When Ga7N2P4As in R3m is calculated with AM05 (remark: doubtful: it includes the strain energy of another functional's geometry), the formation energy from the elements is -0.26 eV per atom. When NaLi2BiBr6 in R-3 is calculated with PET-OMat-S (machine-learned potential), the formation energy from the elements is -1.37 eV per atom. When sodium silver zirconium selenide (NaAg3ZrSe4) in P-43m is calculated with MACE-MPA-0+D3(BJ) (machine-learned potential), the formation energy from the elements is -0.62 eV per atom. When KCO3 in R-3c is calculated with SevenNet-0 (machine-learned potential), the formation energy from the elements is -1.50 eV per atom. When CaAgCu intermetallic in P4/nmm is calculated with AM05 (remark: doubtful: it includes the strain energy of another functional's geometry), the formation energy from the elements is -0.07 eV per atom. We ran HSE06 on HgCu2SiSeTe3 in Cm and found that its formation energy from the elements is -0.28 eV per atom. We ran MACE-MPA-0 (machine-learned potential) on PbLi2GeTeS2Se in Cm and found that its formation energy from the elements is -0.70 eV per atom. When yttrium oxide (Y2O) in P6_3mc is calculated with r2SCAN+rVV10, the formation energy from the elements is -2.02 eV per atom. When TiMo2S5Se in Cm is calculated with r2SCAN+rVV10, the formation energy from the elements is -1.06 eV per atom. When NaAuO2 in C2/m is calculated with TM, the formation energy from the elements is -0.84 eV per atom. When Li2Zn intermetallic in Cmcm is calculated with OFR2, the formation energy from the elements is -0.12 eV per atom. When AlBr2I in P6_3/mmc is calculated with TPSS (remark: doubtful: it includes the strain energy of another functional's geometry), the formation energy from the elements is -0.43 eV per atom. When MgTi2Sn intermetallic in P4/mmm is calculated with PET-MAD-S 1.6 (machine-learned potential), the formation energy from the elements is -0.19 eV per atom. We ran PBEsol on ScMnFe2Co2 intermetallic in Imm2 and found that its formation energy from the elements is -0.12 eV per atom. We ran MACE-MPA-0 (machine-learned potential) on YZn6Sb in P4/mmm and found that its formation energy from the elements is -0.04 eV per atom. We ran MACE-MPA-0 (machine-learned potential) on Sc3Pd2Cu intermetallic in P4/mmm and found that its formation energy from the elements is -0.70 eV per atom.